Calculated properties

* LuOBr in Pmmn: r2SCAN+D4 magnetization M 0.0 μB per atom
* Ni3Ge2P in Cmcm: DFT-r2SCAN magnetization M 0.0 μB per atom
* Ni4Nb2O9 in C2/c: r2SCAN+U magnetization M 0.0 μB per atom
* K2MnCl4 in P21/m: r2SCAN+U+rVV10 (remark: the magnetic order is undecided) magnetization M 0.0 μB per atom
* NaNbV2O8 in Pmn2_1: r2SCAN+rVV10 magnetization M 0.0 μB per atom
* BaIn2 in P6_3/mmc: DFT-r2SCAN magnetization M 0.0 μB per atom
* Rb2BiTaO6 in Fm-3m: DFT-HSE06 magnetization M 0.0 μB per atom
* Ra2SeBr2 in Pnma: r2SCAN+rVV10 magnetization M 0.0 μB per atom
* half-Heusler ScRhTe: DFT-PBE magnetization M 0.0 μB per atom
* FeZrOF5 in Pmc21: DFT-PBE magnetization M 0.0 μB per atom
* Fe3Al2Ge3 in P-1: DFT-r2SCAN magnetization M 0.0 μB per atom
* CrSeCl in Pmmn: DFT-PBE magnetization M 1.0 μB per atom
* YbThB4C4 in P4/m: DFT-r2SCAN magnetization M 0.0 μB per atom
* Tl2PdI4Br2 in P2_1/c: r2SCAN+rVV10 magnetization M 0.0 μB per atom
* Ba2CoMoO6 in I4/mmm: DFT-r2SCAN magnetization M 0.0 μB per atom
* LiCrVF6 in P42nm: r2SCAN+rVV10 (remark: the magnetic order is undecided) magnetization M 0.7 μB per atom